DFT results

formula & space group & functional & formation energy [eV atom⁻¹] \\
\hline
Ga8Co2Ce & Pbam, no. 55 & DFT-r2SCAN & -0.4 \\
monoclinic K$_2$Np$_2$PuSe$_6$ & C2/m & r2SCAN+rVV10 & -1.8 \\
perovskite KVF3 & Pm-3m & r2SCAN+U & -3.1 \\
tetragonal LaCeO$_2$Br$_2$ & P4mm & r2SCAN+rVV10 & -3.3 \\
hexagonal BaSrNi$_4$Si$_2$ & P$\bar{6}$m2 & DFT-r2SCAN & -0.5 \\
tetragonal La$_2$PdCu$_3$P$_4$ & P$\bar{4}$m2 & DFT-r2SCAN & -0.9 \\
monoclinic NaCa$_2$AtO$_6$ & P2$_1$/c & DFT-r2SCAN & -1.8 \\
AcNiTcO6 & P312 & r2SCAN+U & -2.1 \\
trigonal RhIr$_2$ & P$\bar{3}$m1 & DFT-r2SCAN & 0.0 \\
monoclinic Y$_2$PtZn$_2$ & C2/m & DFT-r2SCAN & -0.7 \\
monoclinic KAgHfSe$_2$S & P2$_1$/m & r2SCAN+rVV10 & -1.3 \\
monoclinic Y$_2$Fe$_3$Al$_9$ & C2/c & DFT-r2SCAN & -0.4 \\
monoclinic Ra$_4$UN$_4$ & C2/m & r2SCAN+rVV10 & -0.9 \\
orthorhombic Ba$_2$MgRh$_2$ & Immm & DFT-r2SCAN & -0.3 \\
monoclinic RbAcCuO$_3$ & C2/m & DFT-r2SCAN & -2.1 \\
orthorhombic ScAlPo$_3$ & Ama2 & r2SCAN+rVV10 & -0.7 \\
tetragonal Y$_2$Pd$_3$AgSn$_4$ & P$\bar{4}$m2 & DFT-r2SCAN & -0.6 \\
tetragonal Ba$_2$PdIn$_4$Ga$_3$ & P$\bar{4}$m2 & DFT-r2SCAN & -0.5 \\
monoclinic K$_2$Na$_2$NpO$_4$ & C2/m & r2SCAN+U & -2.2 \\
tetragonal Rh$_2$TaIn & I4/mmm & DFT-r2SCAN & -0.5 \\
trigonal CsScVBr$_6$ & P312 & r2SCAN+U+rVV10 & -1.7 \\
orthorhombic Nb$_2$Ru$_3$Pd$_3$ & Pmmm & DFT-r2SCAN & -0.3 \\
orthorhombic Np$_2$PuO$_6$ & Immm & DFT-r2SCAN & -3.7 \\
rhombohedral La$_2$MgPdO$_6$ & R$\bar{3}$ & DFT-r2SCAN & -2.7 \\